Computed values

Q: What does r2SCAN+rVV10 give for a bilayer of ZrSSe (S-Zr-Se from the bottom) on GaSe with its upper layer shifted 5/6 of the cell's long diagonal from AbbA AbC stacking (letters read from the bottom, capitals for anions, all layers strained to one lattice, AbbA BcA stacking at 1/3) (remark: not checked against measurements)?
A: The energy difference from the AbbA BcA-stacked bilayer is 46.57 meV per unit cell, the interlayer spacing d (between the facing atomic planes) is 3.503 angstrom and the electrostatic potential jump from the vacuum below to the vacuum above is -160.9 mV.